Calculations on Ba<sub>2</sub>F<sub>6</sub>Mg (P-3m1, trigonal) with HSE06 yield a calculated energy band gap of 9.57 eV.
Calculations on ordered Hg<sub>0.25</sub>Mg<sub>0.75</sub>Se (Amm2, orthorhombic) with LDA yield a highest Gamma-point phonon wavenumber of the calculated cell of 315.9 cm^-1.
Calculations on Ag<sub>2</sub>SrY (P4/mmm, tetragonal) with r2SCAN yield a ρλ along the c-axis of 13.80 10⁻¹⁶ Ω m².
Calculations on Au<sub>4</sub>Mn (I4/m, tetragonal) with r2SCAN+rVV10 yield a mean atomic volume of 16.7 Å³ per atom.
Calculations on monoclinic Ag<sub>2</sub>CO<sub>3</sub> (+2.25% shear strain between [001] and [010]) with PET-OMat-S+D3(BJ) (machine-learned potential) yield a strain-induced change in total energy of 0.520 meV per atom and a tangential stress of 0.585 GPa.
Calculations on HfSiW (Pnma, orthorhombic) with r2SCAN yield a density of electronic states g(E) within roughly 0.4 eV on either side of the Fermi level of 0.375 states/eV per atom, a G<sub>VRH</sub> of 118.1 GPa, a polycrystalline Young's modulus (Hill) of 298.9 GPa, a Voigt-Reuss-Hill Poisson ratio ν<sub>VRH</sub> of 0.266, a polycrystalline longitudinal sound velocity of 5.304 km s⁻¹ and a transverse sound velocity v<sub>t</sub> of the polycrystalline aggregate of 2.995 km s⁻¹.
Calculations on Cu<sub>4</sub>InPd (F-43m, cubic) with SevenNet-0 (machine-learned potential) (remark: without LO-TO splitting) yield a highest Γ-point phonon frequency of 310 cm^-1.
Calculations on ordered In<sub>0.25</sub>Al<sub>0.25</sub>Ga<sub>0.5</sub>P<sub>0.75</sub>As<sub>0.25</sub> (Pm, monoclinic) with PBEsol+D3 yield a mean atomic volume of 21.9 Å³ per atom.
Calculations on Cu2GaSi (P4/mmm) (on the lattice of Ni2GaSi) with LDA yield a density of electronic states g(E) within roughly 0.2 eV on either side of the Fermi level of 0.358 states/eV per atom.
With PET-OMAD-S (machine-learned potential), we obtain for InIrRhTi (I-4m2, tetragonal) a mean atomic volume of 15.3 Å³ per atom.
With PBEsol, we obtain for Sn8CSi (I-4) a bulk elastic modulus of 54 GPa.
With PBEsol, we obtain for BaLuP<sub>2</sub>Pd<sub>2</sub> (C2/m, monoclinic) a mean atomic volume of 20.4 Å³ per atom.
With PET-MAD-S 1.6 (machine-learned potential), we obtain for ordered Cd<sub>0.2</sub>Zn<sub>0.8</sub>Se (R3m, rhombohedral) a lowest q = 0 optical phonon frequency ν<sub>opt</sub> (minus sign if imaginary) of 30.88 cm^-1.
With r2SCAN, we obtain for NbSi<sub>4</sub>Zr<sub>3</sub> (Pm, monoclinic) a formation enthalpy of -0.88 eV/atom.
With HSEsol, we obtain for Sc2N (R-3m) an elastic stiffness constant C<sub>13</sub> of 33.06 GPa, an elastic stiffness constant C<sub>33</sub> of 216.5 GPa, an elastic stiffness constant C<sub>44</sub> of 35.67 GPa, a Voigt-Reuss-Hill Poisson ratio ν<sub>VRH</sub> of 0.260, a polycrystalline longitudinal sound velocity of 7.340 km s⁻¹ and a transverse sound velocity v<sub>t</sub> of the polycrystalline aggregate of 4.179 km s⁻¹.
Calculations on SnTa (I4/mmm, tetragonal) with r2SCAN yield a mean atomic volume of 22.4 Å³ per atom.